First-principles data

* cubic In3SeS3(211) surface (space group I-43m, #217), In2S2 termination above In3SeS3 and, on the other side, 2 S termination above In3SeS3: DFT-r2SCAN mean surface energy 0.28 J/m², mean tensile surface stress averaged over directions 0.3 N/m
* Mg3TeSe2 (space group Cc), (101) surface, ending in Mg over MgTeSe2: r²SCAN+rVV10 mean surface energy 0.56 J/m², mean tensile surface stress averaged over directions 0.2 N/m
* NdNiC2 (space group Amm2), (011) surface, ending in half a plane of Nd over C and, on the other side, ending in half a plane of Nd over Ni: DFT-r2SCAN mean surface energy 1.85 J/m², mean tensile surface stress averaged over directions 0.1 N/m
* triclinic Ge7Si25(02-3) surface (space group P1, #1), Ge2Si14 termination above Ge5Si11 and, on the other side, Ge5Si11 termination above Ge2Si14: DFT-r2SCAN mean surface energy 1.51 J/m², mean tensile surface stress averaged over directions 0.9 N/m
* tetragonal HfRh4Zn2Ga(101) surface (space group P4/mmm, #123), 2 Zn termination above Rh and, on the other side, Rh termination above Rh and HfGa: DFT-r2SCAN mean surface energy 2.36 J/m², mean tensile surface stress averaged over directions 1.7 N/m
* matsubaraite (Sr4Ti5Si4O22) (space group C2/m, #12), (001) facet, 2 O termination above Sr2Si and, on the other side, 2 O termination above Ti4O4: DFT-r2SCAN mean surface energy 1.17 J/m², filled surface states above valence top 1.15 eV, mean tensile surface stress averaged over directions 0.5 N/m
* monoclinic Mn3Au11(001) surface (space group C2/m, #12), a half layer of Au termination above Au, Mn, Au, Au, Au, Au, Mn, Au, Au, Au and Mn and, on the other side, a half layer of Au termination above Au, Au, Mn, Au, Au, Au and Mn: DFT-r2SCAN mean surface energy 1.19 J/m², mean tensile surface stress averaged over directions 1.0 N/m
* orthorhombic Nb2Cr4Si5(010) surface (space group Ibam, #72), Si termination above CrSi and, on the other side, CrSi termination above Nb: DFT-r2SCAN mean surface energy 1.99 J/m², mean tensile surface stress averaged over directions 2.6 N/m
* monoclinic Ti5TaC5(001) surface (space group C2/m, #12), Ti termination above TiC and, on the other side, TiC termination above C: DFT-r2SCAN mean surface energy 2.66 J/m², mean tensile surface stress averaged over directions 1.0 N/m
* monoclinic Cu2HgSnTeS3(001) surface (space group Cm, #8), a half layer of Cu termination above 2 S and, on the other side, a half layer of Cu termination above Te: DFT-r2SCAN mean surface energy 0.29 J/m², mean tensile surface stress averaged over directions -0.1 N/m
* tetragonal Sr2LaPt(001) surface (space group P4/nmm, #129), Sr termination above Pt and, on the other side, Sr termination above Sr, Sr and Pt: DFT-r2SCAN mean surface energy 0.39 J/m², mean tensile surface stress averaged over directions 0.2 N/m
* orthorhombic FeB4(010) surface (space group Pnnm, #58), a half layer of B termination above B and B and, on the other side, a half layer of B termination above Fe: DFT-r2SCAN mean surface energy 3.41 J/m², mean tensile surface stress averaged over directions 6.9 N/m
* TiGe2 (space group P6222), (10-10) surface, ending in half a plane of Ge over Ti and, on the other side, ending in half a plane of Ge over Ge: DFT-r2SCAN mean surface energy 1.41 J/m², mean tensile surface stress averaged over directions 0.9 N/m
* hexagonal Y3PdPt2In3(10-10) surface (space group P-62m, #189), YPdIn termination above In and, on the other side, In termination above Pt: DFT-r2SCAN mean surface energy 1.35 J/m², mean tensile surface stress averaged over directions 1.1 N/m
* hexagonal HfFeGe(0001) surface (space group P-62m, #189), Hf3Ge termination above Fe3Ge2 and, on the other side, Fe3Ge2 termination above Hf3Ge: DFT-r2SCAN mean surface energy 2.18 J/m², mean tensile surface stress averaged over directions 1.4 N/m
* tetragonal LaMgPdGe2(103) surface (space group I-4m2, #119), Mg termination above Ge and, on the other side, Pd termination above Ge: DFT-r2SCAN mean surface energy 1.02 J/m², mean tensile surface stress averaged over directions 0.6 N/m
* rhombohedral Ba7Al(BO3)6(10-11) surface (space group R-3, #148), O termination above BaO (out of BaO2) and B and, on the other side, O termination above O (out of BaO2) and B: DFT-r2SCAN mean surface energy 0.75 J/m², mean tensile surface stress averaged over directions 0.2 N/m
* hexagonal YPtP(10-10) surface (space group P-6m2, #187), P termination above Y and, on the other side, Pt termination above Y: DFT-r2SCAN mean surface energy 1.78 J/m², mean tensile surface stress averaged over directions 2.8 N/m
* Sr2Pd3CuSn4 (space group P-4m2), (001) surface, ending in Sr over Sn and, on the other side, ending in Pd over 2 Sn: DFT-r2SCAN mean surface energy 1.01 J/m², mean tensile surface stress averaged over directions -0.2 N/m
* cubic ZnMo2O4(110) surface (space group Fd-3m, #227), MoO1.5 (out of MoO2) termination above ZnMoO2 and, on the other side, 0.5 O (out of MoO2) termination above ZnMoO2: r²SCAN+U mean surface energy 1.82 J/m², filled surface states above valence top 0.44 eV, empty surface states below conduction bottom 0.88 eV, mean tensile surface stress averaged over directions 0.6 N/m
* trigonal BiB2O4F(2-1-11) surface (space group P32, #145), O termination above BO and, on the other side, O termination above O and O: DFT-r2SCAN mean surface energy 0.67 J/m², filled surface states above valence top 0.75 eV, empty surface states below conduction bottom 0.55 eV, mean tensile surface stress averaged over directions -0.2 N/m
* tetragonal La2Pd2AsPO2(001) surface (space group P4mm, #99), As termination above 2 Pd and, on the other side, La termination above 2 O, La and P: DFT-r2SCAN mean surface energy 0.98 J/m², mean tensile surface stress averaged over directions -1.3 N/m
* tetragonal Ca5InAl2(110) surface (space group I4/mcm, #140), 2 Ca termination above Ca2In2 and, on the other side, Al termination above Ca4Al2: DFT-r2SCAN mean surface energy 0.76 J/m², mean tensile surface stress averaged over directions 0.1 N/m
* tetragonal FeCoSn4(101) surface (space group I422, #97), Sn termination above Co and, on the other side, Sn termination above Fe: DFT-r2SCAN mean surface energy 0.64 J/m², mean tensile surface stress averaged over directions 1.4 N/m
* tetragonal Ba2Mn2OSe2F2(001) surface (space group I4/mmm, #139), a half layer of Se termination above Ba and, on the other side, a half layer of Se termination above Mn2O: DFT-r2SCAN mean surface energy 0.83 J/m², filled surface states above valence top 0.53 eV, mean tensile surface stress averaged over directions 0.0 N/m
* tetragonal SrCu2Ge2(001) surface (space group I4/mmm, #139), Ge termination above 2 Cu and, on the other side, Sr termination above Ge: DFT-r2SCAN mean surface energy 1.14 J/m², mean tensile surface stress averaged over directions -0.1 N/m
* tetragonal CuGaGeTe4(001) surface (space group I-4, #82), a half layer of Te termination above Ga and, on the other side, a half layer of Te termination above CuGe: r²SCAN+rVV10 mean surface energy 0.72 J/m², mean tensile surface stress averaged over directions 0.3 N/m
* D023 HfAl3(101) surface, Al termination above Al, Al and Hf and, on the other side, Al termination above Al and Hf: DFT-r2SCAN mean surface energy 1.88 J/m², mean tensile surface stress averaged over directions 1.9 N/m
* ZrW4O12 (space group I4/mmm), (100) surface, ending in 2 O over W4O4 and, on the other side, ending in ZrO4 over 2 O: DFT-r2SCAN mean surface energy 1.04 J/m², mean tensile surface stress averaged over directions 0.4 N/m
* cubic Y4IrIn(111) surface (space group F-43m, #216), 3 Y termination above IrIn3 and, on the other side, 3 Y termination above Y: DFT-r2SCAN mean surface energy 1.24 J/m², mean tensile surface stress averaged over directions 1.0 N/m
* tetragonal GdCoC(100) surface (space group P42/mmc, #131), Co2C termination above Gd2C and, on the other side, Gd2C termination above Co2C: DFT-r2SCAN mean surface energy 1.99 J/m², mean tensile surface stress averaged over directions 1.2 N/m
* Mo5SiB2 (T2), (110) facet, a half layer of Mo termination above Mo2Si2 and, on the other side, a half layer of Mo termination above B: DFT-r2SCAN mean surface energy 3.10 J/m², mean tensile surface stress averaged over directions 3.2 N/m